Calculated properties

SrCaNCl in P-3m1 by HSE (remark: doubtful) → hole mass (harmonic mean over directions) 4.124 m_e
ordered Cs0.25Na0.25K0.5I in #10 by HSE → computed smallest direct gap 4.519 eV
Sc2InN3 in #11 by GGA-PBEsol → elastic Debye temperature 674.1 K
Mo2RuIr5Al4 in #139, +1.6% strain along [100], no Poisson relaxation by BEEF-vdW → computed band gap 0.0 eV
ScSeF in #12 by LDA (remark: doubtful: it includes the strain energy of another functional's geometry) → formation energy -2.7 eV/atom
WSnS4 in #187 by r²SCAN+D3(BJ) → lowest optical phonon at the zone centre (negative if imaginary) 25.77 cm⁻¹
Zn6TeS4Se in #8 by Stillinger-Weber (force field) → bulk modulus 82 GPa
Cs2RbPF6 in #225 by HSE → elastic constant C44 8.09 GPa, Poisson's ratio (Hill average) 0.333, longitudinal speed of sound in a polycrystal 3.446 km/s, transverse speed of sound in a polycrystal 1.724 km/s, elastic Debye temperature 210.1 K
In3P2As in #44 by PET-OMAD-S (machine-learned potential) → shear modulus (Hill average) 29.38 GPa, Young's modulus (Hill average) 75.96 GPa, Poisson's ratio (Hill average) 0.293, Vickers hardness (empirical estimate) 4.437 GPa, longitudinal speed of sound in a polycrystal 4.448 km/s, transverse speed of sound in a polycrystal 2.409 km/s
Cs2MoF5 in #123, (001) plane strained biaxially by +0.75% by r²SCAN (remark: not the ground state) → lowest optical phonon at the zone centre (negative if imaginary) 44.30 cm⁻¹
CsLiZnS2 in #119 by r²SCAN (remark: without LO-TO splitting) → highest zone-center phonon frequency 415 cm-1
Y3AlN in Pm-3m, +0.8% biaxial strain in the (111) plane by GGA-PBEsol → volume 21 Å³/atom
LuZr2NbO8 in #82 by r²SCAN → formation energy -3.5 eV/atom
Na4ZnSb2 in #166 by r²SCAN → mean electron effective mass 0.19 m_e
CuAgBr2Cl2 in #5 by rev-vdW-DF2 (remark: not the ground state; doubtful: it includes the strain energy of another functional's geometry) → formation energy -0.5 eV/atom
Si3C in P-4m2, +1.6% biaxial strain in the (001) plane, other dimensions held by LDA → density of states within about 0.2 eV of the Fermi level 0.106 states/eV per atom
Heusler HfPd2Sn in #225, (001) plane strained biaxially by -1.6% by HSE → volume 18 Å³/atom
LuLaN2 in R-3m by r²SCAN → volume 16 Å³/atom
BaCoSiO6 in #149, cell parameters taken from BaIrSiO6 by LDA → largest spin moment on one atom 1.321 μB
TiZrCu2 in P4mm by r²SCAN+SOC → density of states within about 0.2 eV of the Fermi level 0.614 states/eV per atom, mean Fermi velocity 4.108 10⁵ m/s
AsSbSeTe2 in #12 by rVV10 → lowest optical phonon at the zone centre (negative if imaginary) 33.87 cm⁻¹
ordered In0.8Al0.2N in #160 by HSE → volume 14 Å³/atom
Sc2Te in #139, (001) plane strained biaxially by +1.5% by HSE (remark: without LO-TO splitting) → highest zone-center phonon frequency 290 cm-1
TiO2 in P3221 by HSE → computed band gap 5.0 eV; vs expt.: TiO2 (anatase, I41/amd): band gap 3.2 eV
BaCaPdO4 in #10 by r²SCAN → highest zone-centre vibration of the computed cell 505.8 cm⁻¹, energy of mixing from Ba2PdO4 and Ca2PdO4 in the Cmmm structure -5.585 meV/atom
GeCu2O4 in #70, (110) plane strained biaxially by +2% by HSE → lattice constant a 5.576 Å, lattice constant c 10.11 Å, density 5.574 g/cm³, mean distance to the nearest neighbour 1.814 Å, shortest distance from Cu to its first shell of neighbours 1.923 Å, longest distance from Cu to its first shell of neighbours 1.965 Å
Nb5In in #123, (001) plane strained biaxially by +1.2% by TM → volume 19 Å³/atom
Ta2Fe3Ni in #166 by EAM (force field) → bulk modulus 211 GPa
NaLuRuH6 in #216, +6.75% shear deformation between [110] and [001] by AM05 → energy relative to the unstrained cell 6.659 meV/atom, shear stress 3.434 GPa
HfAl2 in #191 by BLYP → elastic Debye temperature 317.7 K
Y2AlGaW2O12 in P-3 by GGA-PBEsol → volume 11 Å³/atom
Ir4S3OCl4 in #156 by r²SCAN+D3(BJ) → formation energy -0.5 eV/atom